We ran SevenNet-l3i5 (machine-learned potential) on Cu2SnTe3 (Imm2) (+0.5% biaxial strain in the (010) plane) and found that its energy relative to the unstrained cell is 0.305 meV/atom and its mean in-plane stress, positive in tension is 0.338 GPa. We ran HSE06 on A15 IrTi3 (+2.25% axial strain along [110] at fixed cross-section) and found that its energy relative to the unstrained cell is 2.556 meV/atom and its uniaxial stress, positive in tension is 3.272 GPa. We ran PET-OMat-S+D3(BJ) (machine-learned potential) on SnBiSe3 (tin bismuth selenide) (R-3) ((0001)-plane biaxial strain: +1.6%, cell clamped out of plane) and found that its energy relative to the unstrained cell is 4.187 meV/atom and its mean in-plane stress, positive in tension is 1.373 GPa. When HgCu2SiO4 (Pmn2_1) (uniaxially strained by -2.25% along [010]) is calculated with MACE-MPA-0 (machine-learned potential), the energy relative to the unstrained cell is 1.073 meV/atom and the uniaxial stress, positive in tension is -1.250 GPa. When CuAu-type In0.5Ga0.5P ((001) biaxial strain, ε = -2.4%) is calculated with GFN1-xTB (tight binding), the energy relative to the unstrained cell is 8.731 meV/atom and the mean in-plane stress, positive in tension is -2.474 GPa. When GeSiO4 (P-421m) (-0.8% biaxial strain in the (001) plane) is calculated with SCAN, the energy relative to the unstrained cell is 2.120 meV/atom and the mean in-plane stress, positive in tension is -4.238 GPa. When intermetallic CoPdAu2In (P3m1) (uniaxially strained by +2% along [0001]) is calculated with PET-OMat-S (machine-learned potential), the energy relative to the unstrained cell is 2.822 meV/atom and the uniaxial stress, positive in tension is 2.272 GPa. When Hg3SSe2 (P3m1) (uniaxially strained by +1% along [0001]) is calculated with MACE-MPA-0 (machine-learned potential), the energy relative to the unstrained cell is 0.501 meV/atom and the uniaxial stress, positive in tension is 0.546 GPa. When ordered KInS1.5Te0.5 (C2) ((010) biaxial strain, ε = -1%) is calculated with PBEsol, the energy relative to the unstrained cell is 0.835 meV/atom and the mean in-plane stress, positive in tension is -0.399 GPa. When intermetallic Ta2Ir5Co (Amm2) ((001) biaxial strain, ε = -0.5%) is calculated with PET-OMat-S (machine-learned potential), the energy relative to the unstrained cell is 1.353 meV/atom and the mean in-plane stress, positive in tension is -2.946 GPa. When ordered K3Zn0.5Cd0.5H5 (I-42m) ((001) biaxial strain, ε = +2%) is calculated with PET-OMat-S (machine-learned potential), the energy relative to the unstrained cell is 1.171 meV/atom and the mean in-plane stress, positive in tension is 0.489 GPa. When intermetallic Ti6NiAl (Pm-3) ((001) biaxial strain, ε = -0.5%) is calculated with MEAM (force field), the energy relative to the unstrained cell is 0.761 meV/atom and the mean in-plane stress, positive in tension is -1.519 GPa. We ran r2SCAN on Cu2Ba2AsSbF2 (P4mm) ((001) biaxial strain, ε = +2.4%) (remark: doubtful) and found that its energy relative to the unstrained cell is 5.727 meV/atom. We ran MEAM (force field) on intermetallic Pt7Ni4 (P-1) ((010) biaxial strain, ε = -1%) and found that its energy relative to the unstrained cell is 2.541 meV/atom and its mean in-plane stress, positive in tension is -3.013 GPa. We ran HSE06 on intermetallic NiAg5In4 (C2/m) ((001)-plane biaxial strain: +2.4%, cell clamped out of plane) (remark: doubtful) and found that its energy relative to the unstrained cell is 9.736 meV/atom. We ran PET-OMAD-S (machine-learned potential) on intermetallic ScPt5In2 (I4/mmm) ((001) biaxial strain, ε = -0.75%) and found that its energy relative to the unstrained cell is 1.176 meV/atom and its mean in-plane stress, positive in tension is -1.597 GPa.